First-principles data

## ordered WSe0.25Te1.75 [Pm], ε_biax = +1.5% in the (001) plane
r²SCAN+D3(BJ) results
cell parameter a: 6.299 angstrom
unit cell dimension b: 3.525 angstrom
lattice parameter c: 13.93 angstrom
ρ: 9.172 g/cc
nearest-neighbor distance averaged over all atoms: 2.725 angstrom
minimum first-shell coordination distance d_min of W: 2.646 angstrom

## Hf9Ru4Fe [P6_3/mmc]
PBE results
cell parameter a: 8.358 angstrom
lattice parameter c: 8.677 angstrom

## W2MoO9 [Cmmm], ε_biax = +3.6% in the (001) plane
PBE results
cell parameter a: 7.728 angstrom
unit cell dimension b: 13.36 angstrom
lattice parameter c: 3.814 angstrom
ρ: 5.127 g/cc
nearest-neighbor distance averaged over all atoms: 1.940 angstrom
minimum first-shell coordination distance d_min of O: 1.907 angstrom

## B2 AuZn, at 5 GPa
PBEsol results
cell parameter a: 3.092 angstrom
ρ: 14.74 g/cc
nearest-neighbor distance averaged over all atoms: 2.677 angstrom
minimum first-shell coordination distance d_min of Zn: 2.677 angstrom
longest Zn bond length in the first coordination shell: 2.677 angstrom
ΔV/V: -3.108 %
measured: AuZn (Pm-3m) at ambient pressure: a = 3.151 Å (single crystal, 286 K, X-ray diffraction)

## ilmenite AgBiO3, uniaxial strain ∥ [0001]: +1.2%
r²SCAN results
cell parameter a: 5.667 angstrom
lattice parameter c: 15.98 angstrom
ρ: 8.179 g/cc
nearest-neighbor distance averaged over all atoms: 2.164 angstrom
minimum first-shell coordination distance d_min of O: 2.119 angstrom
longest O bond length in the first coordination shell: 2.343 angstrom
measured: unstrained AgBiO3 (ilmenite-type, R-3): a = 5.641, c = 16.118 Å (296 K, neutron powder diffraction), density = 8.18 g/cm³ (296 K, from unit cell, neutron powder diffraction)

## MoReS4 [Pmma]
PBE+D3(BJ) results
cell parameter a: 12.06 angstrom
unit cell dimension b: 3.110 angstrom
lattice parameter c: 5.445 angstrom
ρ: 6.674 g/cc
nearest-neighbor distance averaged over all atoms: 2.388 angstrom
minimum first-shell coordination distance d_min of S: 2.373 angstrom

## ZrBr4 [P2/c], ε_biax = +1.5% in the (001) plane
r²SCAN+D3(BJ) results
cell parameter a: 6.802 angstrom
unit cell dimension b: 7.920 angstrom
lattice parameter c: 6.550 angstrom
ρ: 4.103 g/cc
nearest-neighbor distance averaged over all atoms: 2.550 angstrom
minimum first-shell coordination distance d_min of Br: 2.480 angstrom
measured: unstrained ZrBr4 (cubic, Pa-3): density = 3.98 g/cm³ (298 K)

## Sr2ZrRuO6 [I4/m]
PBEsol results
cell parameter a: 5.629 angstrom
lattice parameter c: 8.073 angstrom
ρ: 6.018 g/cc
nearest-neighbor distance averaged over all atoms: 2.109 angstrom
minimum first-shell coordination distance d_min of Ru: 1.972 angstrom
longest Ru bond length in the first coordination shell: 1.974 angstrom